ωB97M-V//ωB97X-D3(BJ) gives an intermediate in the gas-phase exchange of ligands between MoBr4 and AlI3 to give MoBr3I and AlBrI2 (total spin 1, having the pre-existing bonds as well as the new ones) (remark: not checked against measurements) a relative enthalpy ΔH at 298 K (isolated reactants taken as zero) of -74.2 kJ mol⁻¹.
r²SCAN with semicore states predicts that an O atom (bonded to 1 In and 3 Ga at 1.88 to 2.45 Å) in amorphous oxide with a metal composition of In:Ga:Zn = 1:4:1 (melt-quench model no. 7, without defects) (remark: such values missed their lab check; a learned potential made the glass) has a ¹⁷O quadrupole coupling constant (C_Q) of -3.33 MHz.
DFT (PBEsol) gives interstitial diffusion of C along the (101) twin boundary of MnP-type NiSi (remark: not checked against measurements; some host atoms leave their sites in the lowest form) a segregation energy of the defect from the NiSi lattice interior (negative = trapped at the boundary) of -1.34 eV.
HSE06 hybrid DFT gives oxygen-site nitrogen neighboring zirconium-site lanthanum in m-ZrO2 (charge -1, spin 1/2, on the O site with 4 Zr at a mean 2.21 Å, about C1 symmetry, nucleus: O with 3 Zr at 2.05 to 2.17 Å, 2.85 Å from the atom with the most spin) (remark: this charge is never the stable one) a ¹⁷O principal hyperfine coupling constant (smallest in magnitude) of -2.14 MHz, a ¹⁷O principal hyperfine coupling constant (middle by magnitude) of -2.26 MHz, a principal component of A(¹⁷O) with the largest absolute value of -16.4 MHz and a core-polarisation term of the isotropic ¹⁷O HFCC of 3.77 MHz.
r2SCAN meta-GGA predicts that H interstitial at the Ga core of the vacancy-type Frank partial in GaAs in F-43m, #216 (partial with b = 1/3⟨111⟩ bounding a (111) stacking fault, ξ ∥ ⟨110⟩, lowest-energy core of those found, 1 defect per 16.0 Å of line length) (remark: this method missed its lab check in Si; includes the potential of a charged line, which depends on the cell) has a binding energy to the dislocation (positive = attractive) at a Fermi level 0.09 eV above the VBM of 1.33 eV and a binding energy to the dislocation (positive = attractive) at a Fermi level 0.85 eV above the VBM of 1.61 eV.
r2SCAN meta-GGA predicts that a Ga atom (bonded to 5 O; 3.25 Å from the defect) at interstitial H (charge +1; as a hydroxyl; nearest metals Ga at 2.5 Å, Ga at 2.5 Å, Ga at 2.8 Å, Ga at 2.9 Å and Ga at 3.2 Å) in amorphous Ga2O3 (remark: not checked against measurements; a learned potential made the glass; includes a lasting rearrangement of the glass; without the cell's charged background, about 0.2 eV higher per unit of positive charge; with the core hole its sign may differ) has an initial-state contribution to the Ga 1s binding energy shift from the average over Ga atoms in the defect-free film of 0.16 eV and a ΔEB(Ga 1s, initial state) with respect to the same site in the defect-free cell of 0.00 eV.
r2SCAN meta-GGA gives an O atom (bonded to 2 In and 1 Zn; to 3 In and 1 Zn without the defect; 3.85 Å from the defect) at an O vacancy with one H 4.0 Å away (charge -1; as H on metal; the missing O was bonded to 1 In, 1 Ga and 1 Zn; the metals nearest to the vacant site are Ga at 1.4 Å, In at 1.7 Å, Zn at 2.2 Å, Zn at 3.3 Å and In at 3.5 Å) in amorphous InGaZnO4 (remark: such values missed their lab check; a learned potential made the glass; metals trap two of the electrons, and in HSE06 such forms are almost never as stable as charge +1) a ¹⁷O quadrupole coupling constant (C_Q) of 4.14 MHz and an asymmetry ηQ of the quadrupole coupling tensor of 0.28.
r²SCAN with HSE06 band edges gives aluminum-site copper in Ga7AlAs8 in F-43m, #216 (chemically ordered alloy) (remark: a further charge may be stable; this method missed its lab check) a highest thermodynamically stable charge state of 0.00 e and a minimum stable charge q_min of -2 e.
PBEsol ΔSCF on r²SCAN+rVV10 geometries gives a C atom (bonded to H and 2 C) of intact adsorbed hexafluoroacetylacetone (enol) on bare Ge(100), with buckled dimers (p(2×2)) (coverage 0.78 per nm²) (remark: not checked against measurements) a C 1s BE shift from C bonded to H and 2 C in Hhfac vapor of -2.50 eV.
r2SCAN meta-GGA gives silicon-site scandium in Si2CN4 in Aea2, #41 a Bader charge of the Sc atom in charge state -1 of 1.98 e.
HSE06 on r²SCAN geometries predicts that an O atom (bonded to 3 In and 1 Zn; 3.85 Å from the defect) at an O vacancy (charge +2; the missing O was bonded to 2 In and 2 Zn; nearest metals Zn at 2.1 Å, In at 2.3 Å, Zn at 2.5 Å, In at 3.0 Å and In at 3.6 Å) in amorphous In-Zn-O with In:Zn = 1:1 (remark: such values missed their lab check; a learned potential made the glass; includes a lasting rearrangement of the glass) has a ¹⁷O quadrupole coupling constant (C_Q) of 1.22 MHz.
r2SCAN meta-GGA gives IrAl3 in P63/mmc, #194 (Na3As-type, (0001)[-12-10] shear, other stress components relaxed) a true (Cauchy) shear stress when sheared by 1.4% of 0.83 GPa, a true (Cauchy) shear stress when sheared by 3.5% of 2.07 GPa, a true (Cauchy) shear stress when sheared by 7% of 4.07 GPa, a true (Cauchy) shear stress when sheared by 10.5% of 6.00 GPa, a true (Cauchy) shear stress when sheared by 14% of 7.88 GPa and a true (Cauchy) shear stress when sheared by 17.5% of 9.46 GPa.
binary-encounter-Bethe (BEB) theory on G0W0 levels//ωB97X-D3(BJ) gives gaseous BO(OH) (name: hydroxooxoboron) (remark: this method missed its lab check) a σ_max (total electron-impact ionization) of 4.93 Å².
r2SCAN meta-GGA predicts that cubic SrTiO3 (Pm-3m) with Hf on 6.25% of the Ti sites (1.0×10²¹ cm⁻³) (periodic array of neutral dopants, at the undoped r2SCAN lattice, no spin-orbit coupling) (remark: not checked against measurements; forms that distort the whole host were lower) has an impurity scattering potential for electrons (rms matrix element times cell volume) at q = 0.80 Å⁻¹ and 0.09 eV from the conduction band edge of 73 eV Å³.
r²SCAN+rVV10 gives a ferroelectric Pca2_1 Hf0.5Zr0.5O2(001) film sandwiched between Ti-terminated TiN(111) electrodes under short-circuit conditions (8 cation planes thick, ordered alloy, rock-salt TiN strained to fit the film, abrupt single-domain model, polarization counted from cubic fluorite, polarized from bottom to top, with one O vacancy between cation planes 2 and 3 from the bottom, on a site that is threefold in the bulk, one per 79 Å², neutral cell, planes counted from the interface that the polarization points away from) (remark: not checked against measurements; the film became distorted at an interface) a mean QTAIM charge of the cations in cation plane 7 of 2.54 e and a mean QTAIM charge of the cations in cation plane 8 of 1.96 e.
r2SCAN meta-GGA predicts that vacancy-mediated iron diffusion in TiC in Fm-3m, #225 (C-site substitutional–vacancy pair, vacancy also on the C site) (remark: this method missed its lab check; a lower path may be missing) has a diffusion activation energy at constant vacancy concentration of 2.13 eV.
r2SCAN meta-GGA predicts that a Zn atom (bonded to 4 O; 3.79 Å from the defect) at interstitial H (charge +1; as a hydroxyl; nearest metals Ga at 2.4 Å, Zn at 2.4 Å, Ga at 2.7 Å, Ga at 2.7 Å and Zn at 2.9 Å) in amorphous Ga-Zn-O with Ga:Zn = 1:1 (remark: such values missed their lab check; a learned potential made the glass; includes a lasting rearrangement of the glass) has a zinc-67 quadrupolar coupling C_Q of 21.4 MHz and an asymmetry ηQ of the quadrupole coupling tensor of 0.46.
PBE0-D3(BJ)/SMD//B3LYP-D4 with 12 explicit outer waters gives the protolytic equilibrium [Mg(C4H4O6)(H2O)5] ⇌ H⁺ + [Mg(C4H3O6)(H2O)4]⁻ + H2O in aqueous medium (ligand, in any protonation state: L-tartrate) (remark: the same calculation in ωB97M-V/SMD missed its lab check; the method's mean absolute error on like measurements is 2.2 log units) a pKa (25 °C) of 8.2.
binary-encounter-Bethe (BEB) theory on G0W0 levels//ωB97X-D3(BJ) gives gaseous Zn(NCO)2 (name: bis(isocyanato)zinc) (remark: this method missed its lab check) a σ_max (total electron-impact ionization) of 11.7 Å².
HSE06 on r²SCAN geometries gives an O atom (bonded to 3 In and 1 Zn; to 3 In and 2 Zn without the defect; 2.19 Å from the defect) at an O vacancy holding one H (charge +1; as H on metal; the missing O was bonded to 2 In, 1 Ga and 1 Zn; nearest metals Ga at 1.8 Å, Zn at 2.1 Å, In at 2.2 Å, In at 2.5 Å and In at 3.4 Å) in amorphous In-Ga-Zn oxide (In:Ga:Zn = 3:2:1) (remark: such values missed their lab check; a learned potential made the glass) a ¹⁷O quadrupole coupling constant (C_Q) of -3.61 MHz.
r2SCAN meta-GGA predicts that an O atom (bonded to 3 In and 1 Ga; 3.60 Å from the defect) at an O vacancy holding two H (charge 0; as two H on metals; the missing O was bonded to 3 In and 1 Ga; nearest metals Ga at 2.1 Å, In at 2.2 Å, In at 2.2 Å, In at 2.3 Å and In at 3.6 Å) in amorphous In-Ga-O with In:Ga = 3:1 (remark: such values missed their lab check; a learned potential made the glass) has a ¹⁷O quadrupole coupling constant (C_Q) of -3.07 MHz and an asymmetry ηQ of the quadrupole coupling tensor of 0.61.
HSE06 on r²SCAN geometries gives Sb-substituted CdTe (F-43m, 6.25% Sb occupancy on the Te site, 9.0×10²⁰ cm⁻³) (periodic impurity array (q = 0), undoped r2SCAN+rVV10 latt. params., w/o SOC) (remark: not checked against measurements) a VBM shift upon doping, with host-core alignment of 0.237 eV, a spectral weight retained by the valence band edge of 85 %, a percentage contribution of antimony to the valence band maximum (VBM) of 18 %, a ΔE_CBM (doped minus undoped, host cores aligned) of 0.097 eV, a retained spectral weight at the conduction band minimum (CBM) of 99 % and a Sb contribution to the conduction band minimum of 3.3 %.
HSE06+rVV10 on r²SCAN+rVV10 geometries gives one Ta atom on free-standing monolayer 1H-MoSe2 with a vacancy of one Mo and three of its Se neighbours (cut from the upper face) (remark: not checked against measurements; a trap on the path costs more to leave; leaving the opening costs more) an Eb(top→bottom) through the sheet, referenced to the landing site of 1.03 eV and an out-of-plane diffusion barrier across the sheet from the bottom side, from the landing site of 1.16 eV.
rev-vdW-DF2 gives NO adsorbed on Mo(110) precovered with 2.9 (CH3)3CN per nm² (1.75 nm² cell) a minimum adsorbate–surface N–Mo distance of 1.99 angstrom, a minimum adsorbate–surface O–Mo distance of 2.08 angstrom and a d(N–O) in the adsorbate of 1.47 angstrom.
optB88-vdW//rev-vdW-DF2 predicts that the CCHCHCCHC* → CHCHCCHC* + C* step on the mixed Mo/Si-terminated (110) surface of tetragonal MoSi2 (remark: not checked against measurements) has a ΔE_rxn (species adsorbed separately) of 0.49 eV.
r2SCAN meta-GGA gives the nitrogen self-interstitial neighboring aluminum-site scandium in AlN (charge -3, Cs symmetry, local vibrational mode: the 3rd highest of 3, mostly of atoms other than the defect's N) a fractional contribution to the kinetic energy of the mode from one nitrogen atom located 2.33 Å from the defect nitrogen of 0.73, a kinetic energy distribution (KED) fraction for one aluminum atom in the vicinity of the defect of 0.13, a fraction of the mode's kinetic energy localized on the defect's N atom of 0.05 and a fractional contribution to the kinetic energy of the mode from one nitrogen atom located 2.32 Å from the defect nitrogen of 0.04.
rev-vdW-DF2 predicts that the band of the C-O stretch of O bonded to C and Ir (mixed with the antisymmetric deformation of CH3 bonded to C; C-C stretch of CH bonded to two C; the lower in wavenumber of 2 such; one mode per cell) at the reacting site after the step Si-H* + Ir(acac)3 → Si-Ir(acac)2* + Hacac on Si(100)-(2×1), with one H on each dimer atom (1.2 nm² cell) (remark: the product may have lower forms) has a harmonic normal-mode frequency of 1374 cm^-1.
r²SCAN+rVV10 gives an F atom (bonded to Ta; 4.4 Å above the adsorbate-free surface's top heavy atom) of intact adsorbed TaF5 on uncovered (111) face of iridium (at a coverage of 0.98/nm²) a F-Ta bond distance of 1.86 angstrom.
r2SCAN meta-GGA gives an O atom (bonded to 2 Ga and 1 Zn; 3.46 Å from the defect) at interstitial H (charge -1; as a hydroxyl; nearest metals Zn at 2.5 Å, Ga at 2.5 Å, Zn at 2.6 Å, Ga at 2.7 Å and Zn at 2.8 Å) in amorphous Ga-Zn-O with Ga:Zn = 1:2 (remark: not checked against measurements; a learned potential made the glass; it may ionize in a larger cell; metals trap two of the electrons, and in HSE06 such forms are almost never as stable as charge +1; without the cell's charged background, about 0.2 eV higher per unit of positive charge; with the core hole its sign may differ) an initial-state contribution to the O 1s binding energy shift from the average over O atoms in the defect-free film of 0.11 eV and a ΔEB(O 1s, initial state) with respect to the same site in the defect-free cell of -0.06 eV.
r²SCAN+rVV10 predicts that the reaction S-S + NH3 → S-NH2 + H-S of one molecule with one S-S bond in amorphous GeS2 (at one 2.06 Å bond picked as typical, with the attacked S bonded to 1 S and 1 Ge, and the leaving S to 1 S and 1 Ge at an angle of 94° to the bond) (remark: a learned potential made the glass; the highest of 2 saddles) has a theoretical Γ-point band gap of the cell at the transition state of 0.91 eV.
r²SCAN+rVV10 gives F-substituted rutile GeO2(110) (initially bare, 8.4 O/nm² replaced, 2 F per O) (1.07 nm² surface cell) (remark: from a provisional projection; sensitive to the slab's thickness) a F-Ge ICOHP (avg.), added F attached to 1 Ge of -7.99 eV and an avg. F-Ge bond order from ICOBI, added F on 1 Ge of 0.69.
transition-state theory on RPBE with r²SCAN+rVV10's prefactor predicts that a magnesium adatom on copper (110) (remark: the same calculation in r2SCAN+rVV10 missed its lab check on barriers) has a hopping rate per path in the second easiest direction at 25 °C of 4.2 s⁻¹, a hopping rate per path in the second easiest direction at 100 °C of 1200 s⁻¹, a hopping rate per path in the second easiest direction at 250 °C of 740000 s⁻¹ and a hopping rate per path in the second easiest direction at 400 °C of 2.6e+07 s⁻¹.